First-principles data

PET-OMat-S (machine-learned potential) run on FeCo2Ga (Fm-3m), Au substituting for Fe, 1 in 8 finished: substitution energy E_sub = 1.33 eV
MACE-MPA-0 (machine-learned potential) run on CaRuO4 (I41/amd, #141), substitutional sodium on the calcium site (NaCa), 1 in 6 finished: substitution energy E_sub = 3.21 eV
rVV10 run on Tl4ZrS4 (C2/m), O substituting for S (2-fold site), 1 in 12 finished: substitution energy E_sub = -1.86 eV
HSE run on TiTaSn4 (I4/mcm, #140), substitutional vanadium on the tantalum site, 1 in 4 finished: substitution energy E_sub = -0.03 eV